{"compound": "orthorhombic HfO2(100) on amorphous SiO2", "system": "Si atom (bonded to 4 O at 1.60 to 1.65 Å; 3.1 Å from the defect's centre; 1.7 Å into the amorphous SiO2 from the interface) at interstitial H (charge -1; 1.1 Å into the orthorhombic HfO2 from the interface) in a stack", "method": "HSE06 ΔSCF", "remark": "atoms' shifts narrowly missed their lab check; one small model of the interface; the frozen core made Si's shifts 12% too large in test molecules", "E_B(Si 2p, with defect) − E_B(Si 2p, same atom without defect) [eV]": -0.34}
{"compound": "SiO2 on the polar faces of 4H-SiC", "system": "Si atom (bonded to 3 C at 1.87 to 1.90 Å and 1 S at 2.27 Å; bonded to the added S; 0.8 Å into the 4H-SiC from the interface at the Si face (0001) of 4H-SiC) at a Si dangling bond (backed by three C) with added SH (charge 0; 0.8 Å into the amorphous SiO2 from the interface at the Si face (0001) of 4H-SiC) in a stack", "method": "HSE06 ΔSCF", "remark": "atoms' shifts narrowly missed their lab check; one small model of the interface; the frozen core made Si's shifts 12% too large in test molecules", "ΔE_B(Si 2p) relative to the mean E_B inside the 4H-SiC without the defect [eV]": 0.72}
{"compound": "compressively strained SiO2/Si(001) (1.5% biaxial)", "system": "Si atom (bonded to 3 O at 1.62 to 1.64 Å and 1 Si at 2.39 Å; 1.5 Å from the defect's centre; 1.3 Å into the amorphous SiO2 from the interface) at an O vacancy (charge 0; 2.7 Å into the amorphous SiO2 from the interface) in a stack", "method": "r²SCAN ΔSCF on HSE06 geometries", "remark": "atoms' shifts narrowly missed their lab check; one small model of the interface; the frozen core made Si's shifts 12% too large in test molecules; includes this model's interface dipole", "Si 2p binding energy shift with respect to the average in the interior of defect-free silicon [eV]": 3.15}